Simulation summary

Compound; Case; Method; Remark; 0 K thermochemical threshold energy [eV]
gas-phase dissociative ionization e⁻ + CrO2(OH)(OtBu) → CrO(OH)(OtBu)⁺ + O + 2 e⁻; -; r²SCAN-D4//ωB97X-D3(BJ); "not checked against measurements; the double hybrid and the other functionals disagree"; 13.21
gas-phase dissociative ionization e⁻ + MnCp(CO)2(PF3) → MnCp(CO)2⁺ + PF3 + 2 e⁻; -; ωB97M-V//ωB97X-D3(BJ); "not checked against measurements; the double hybrid and the other functionals disagree; a ground state's spin is unsure"; 8.38
gas-phase dissociative ionization e⁻ + BMe3(NHMe2) → BMe2(NHMe2)⁺ + CH3 + 2 e⁻; -; r²SCAN-D4//ωB97X-D3(BJ); not checked against measurements; 8.09
gas-phase dissociative electron attachment e⁻ + MnCp(CO)(OH2) → Mn(CO)(OH2) + Cp⁻; -; r²SCAN-D4//ωB97X-D3(BJ); "not checked against measurements; a ground state's spin is unsure"; 1.73
gas-phase dissociative ionization e⁻ + Zr(NHMe)(NMe2)3 → Zr(NMe2)3⁺ + NHMe + 2 e⁻; -; B2GP-PLYP-D3(BJ)//ωB97X-D3(BJ); not checked against measurements; 9.10
the gas-phase dissociative ionization e⁻ + BCl2(NiPr2) → BCl(NiPr2)⁺ + Cl + 2 e⁻; -; PBE0-D3(BJ)//ωB97X-D3(BJ); not checked against measurements; 10.92
the gas-phase dissociative ionization e⁻ + HfBr(NMe2)2 → HfBr(NMe2) + NMe2⁺ (rearranged) + 2 e⁻; -; ωB97M-V//ωB97X-D3(BJ); "not checked against measurements; the spin-orbit correction may lower a closed shell slightly too much"; 9.58
the gas-phase dissociative electron attachment e⁻ + GaMe3(thf) → GaMe2(thf) + CH3⁻; thf: tetrahydrofuran; r²SCAN-D4//ωB97X-D3(BJ); not checked against measurements; 3.26
gas-phase electron-impact dissociative ionization of LaCl3·py to LaCl3⁺ + neutral pyridine, with 2 electrons outgoing; py: pyridine; r²SCAN-D4//ωB97X-D3(BJ); not checked against measurements; 11.21
the gas-phase dissociative ionization e⁻ + GaMe(SMe) → GaMe + SMe⁺ (rearranged) + 2 e⁻; -; B2GP-PLYP-D3(BJ)//ωB97X-D3(BJ); not checked against measurements; 9.76
gas-phase dissociative electron attachment e⁻ + YCp2(SH) → YCp2⁻ + SH; -; PBE0-D3(BJ)//ωB97X-D3(BJ); not checked against measurements; 3.83
gas-phase dissociative electron attachment e⁻ + AsH(OiPr)2 → AsH(OiPr) + OiPr⁻; -; CCSD(T)//ωB97X-D3(BJ); not checked against measurements; 1.45
gas-phase dissociative ionization e⁻ + Co(acac)(C2H4) → Co(C2H4) + acac⁺ (rearranged) + 2 e⁻; acac: acetylacetonato; B2GP-PLYP-D3(BJ)//ωB97X-D3(BJ); "not checked against measurements; spin-contaminated; a ground state's spin is unsure"; 13.23
the gas-phase ion-pair formation e⁻ + HNMe2 → NMe2⁺ (rearranged) + H⁻ + e⁻; parent molecule: dimethylamine; r²SCAN-D4//ωB97X-D3(BJ); not checked against measurements; 9.00
the gas-phase dissociative ionization e⁻ + LaCp2(SiH3) → LaCp2 + SiH3⁺ + 2 e⁻; -; r²SCAN-D4//ωB97X-D3(BJ); not checked against measurements; 10.71
the gas-phase dissociative ionization e⁻ + TiCl4(thf) → TiCl3(thf)⁺ + Cl + 2 e⁻; thf: tetrahydrofuran; r²SCAN-D4//ωB97X-D3(BJ); not checked against measurements; 10.09
gas-phase dissociative electron attachment e⁻ + GeMe3(NiPr2) → GeMe2(NiPr2) + CH3⁻; -; r²SCAN-D4//ωB97X-D3(BJ); not checked against measurements; 3.07
gas-phase dissociative electron attachment e⁻ + ZrCl3(dmae) → ZrCl3 + dmae⁻; dmae: 2-dimethylaminoethoxo; B2GP-PLYP-D3(BJ)//ωB97X-D3(BJ); not checked against measurements; 4.06
gas-phase dissociative ionization e⁻ + TeMe(OtBu) → Te(OtBu)⁺ + CH3 + 2 e⁻; -; ωB97M-V//ωB97X-D3(BJ); not checked against measurements; 10.18
gas-phase dissociative electron attachment e⁻ + Ge(hmds)2 → Ge(hmds)⁻ + hmds; hmds: bis(trimethylsilyl)amido; B2GP-PLYP-D3(BJ)//ωB97X-D3(BJ); not checked against measurements; 2.94
reaction ZrCl4(OH2)(g) + e⁻ → ZrCl3(OH2)(g) + Cl⁻(g); -; CCSD(T)//ωB97X-D3(BJ); not checked against measurements; 1.24
gas-phase dissociative electron attachment e⁻ + GaCp3 → GaCp2⁻ (rearranged) + Cp; -; r²SCAN-D4//ωB97X-D3(BJ); not checked against measurements; -0.10
gas-phase dissociative electron attachment e⁻ + SbH(tBu)2 → Sb(tBu)2 + H⁻; -; ωB97M-V//ωB97X-D3(BJ); not checked against measurements; 2.07
the gas-phase dissociative ionization e⁻ + W(CO)3(N2) → W(CO)3⁺ + N2 + 2 e⁻; -; CCSD(T)//ωB97X-D3(BJ); not checked against measurements; 9.02
the gas-phase ion-pair formation e⁻ + ScCl3(NMe3) → ScCl3⁻ + NMe3⁺ + e⁻; -; ωB97M-V//ωB97X-D3(BJ); not checked against measurements; 7.65
gas-phase dissociative electron attachment e⁻ + NbCl4(NHtBu) → NbCl4 + NHtBu⁻; -; B2GP-PLYP-D3(BJ)//ωB97X-D3(BJ); not checked against measurements; 2.16
gas-phase ion-pair formation e⁻ + La(OH)(OEt)2 → La(OEt)2⁺ + OH⁻ + e⁻; -; CCSD(T)//ωB97X-D3(BJ); not checked against measurements; 8.10
gas-phase dissociative electron attachment e⁻ + SbMe2(OSiMe3) → SbMe(OSiMe3)⁻ + CH3; -; CCSD(T)//ωB97X-D3(BJ); not checked against measurements; 1.33
hfac⁻ formation by DEA to gaseous InCl2(1,1,1,5,5,5-hexafluoropentane-2,4-dionato), with InCl2 as the neutral co-fragment; hfac: hexafluoroacetylacetonato; ωB97M-V//ωB97X-D3(BJ); not checked against measurements; -0.22
gas-phase dissociative ionization e⁻ + La(NMe2)2(OH) → La(NMe2)2⁺ + OH + 2 e⁻; -; PBE0-D3(BJ)//ωB97X-D3(BJ); not checked against measurements; 9.61
gas-phase dissociative electron attachment e⁻ + Pt(CO)2(PMe3) → Pt(CO)2⁻ + PMe3; -; B2GP-PLYP-D3(BJ)//ωB97X-D3(BJ); not checked against measurements; 0.68
gas-phase dissociative electron attachment e⁻ + MgCp(OSiMe3) → Mg(OSiMe3)⁻ + Cp; -; ωB97M-V//ωB97X-D3(BJ); not checked against measurements; 2.14